First-principles data

According to r²SCAN ΔSCF, a complex of the O vacancy and the Si vacancy in hafnon (HfSiO4) (charge -2, atom: Hf with 8 O at 1.99 to 2.69 Å, 2.6 Å from the defect) (remark: such values missed their lab check, which had only other elements; the frozen core may make Hf's shifts 10 to 20% too large) has a Hf 4f core-electron binding energy shift (ΔCEBE) relative to the pristine lattice of -1.57 eV, a Hf 4f BE shift due to initial-state effects, relative to the perfect lattice of -1.59 eV and a final-state contribution to the Hf 4f core-level shift relative to the perfect crystal of 0.02 eV.
According to HSE06 ΔSCF, a Hf atom (bonded to 6 O at 2.04 to 2.33 Å; 1.9 Å from the defect's centre; 0.4 Å into the amorphous HfO2 from the interface) at an O vacancy with added 2 H (charge +4; 0.3 Å into the amorphous In2O3 from the interface) in a stack of HfO2 on In2O3 (both amorphous) (remark: atoms' shifts narrowly missed their lab check; one small model of the interface; includes a wider rearrangement of the stack; atoms move off their sites; the passivant doesn't stay bonded at the defect; the frozen core made Hf's shifts 21% too large in test molecules) has a core-level shift (CLS) of Hf 4f from its mean binding energy inside the pristine (defect-free) amorphous HfO2 of 0.45 eV.
At the HSE06 ΔSCF on HSE06+D3(BJ) geometries level, a Hf atom (bonded to 5 O at 1.93 to 2.43 Å and 1 S at 2.94 Å; 1.4 Å into the amorphous HfO2 from the interface) in a stack of amorphous HfO2 on monolayer WS2 (remark: atoms' shifts narrowly missed their lab check; one small model of the interface; the frozen core made Hf's shifts 21% too large in test molecules) shows an EB − ⟨EB⟩ for Hf 4f (average taken inside the amorphous HfO2) of -0.14 eV.
According to r²SCAN ΔSCF, Ag in an interstitial position in m-HfO2 (charge +3, atom: Hf with 7 O at 2.02 to 2.25 Å and 1 Ag at 2.63 Å, 2.6 Å from the defect) (remark: such values missed their lab check, which had only other elements; the frozen core may make Hf's shifts 10 to 20% too large) has a Hf 4f core-electron binding energy shift (ΔCEBE) relative to the pristine lattice of 0.74 eV, a Hf 4f BE shift due to initial-state effects, relative to the perfect lattice of 0.80 eV and a final-state contribution to the Hf 4f core-level shift relative to the perfect crystal of -0.06 eV.